## [Ba(H2PO4)(H2O)8]⁺(aq), tricapped trigonal prismatic, singlet, ligand bound by 1 phosphoryl O, protonated at phosphoryl O ×2; ligand, in any protonation state: phosphate
ωB97M-V/SMD//B3LYP-D4 with no outer waters results
Wiberg bond order from Ba to the ligand's phosphoryl O: 0.05
greatest Ba–O_w Wiberg index among the water ligands: 0.04